DFT results

crystal	symmetry	system	method	remark	result
Co2Te2ClBr	Pmm2	sheet, 2 layers	HISS	-	net moment 0.13 μB per atom
YScAlInN4	P2/m	-	HSE	-	energy of formation -1.16 eV per atom
NbWO4	I4_1md	-	PET-OMat-S (machine-learned potential)	doubtful: it relaxed to a cell whose proportions differ from the given one's by over 8%	lowest optical phonon at the zone centre (negative if imaginary) 87.99 cm⁻¹
La8CoCu2	C2/m	-	r²SCAN	-	density of states within about 0.4 eV of the Fermi level 1.097 states/eV per atom
MgCd3STe3	R3m	-	r²SCAN	-	volume 32.2 Å³ per atom
NiSeO4	Cmcm	Te substituting for Se, 1 in 6	PBEsol+DMFT	-	largest lasting moment of a d shell in the paramagnet 1.869 μB; largest instantaneous moment of a d shell 1.907 μB
Pd7ZnAs2Te2	I4/mmm	-	HSE12	-	density of states within about 0.4 eV of the Fermi level 0.275 states/eV per atom
CaRu2C2	I4/mmm	(100) surface, 5.7 Å film	HSE	doubtful: it includes the strain energy of another functional's geometry	surface energy 1.48 J/m²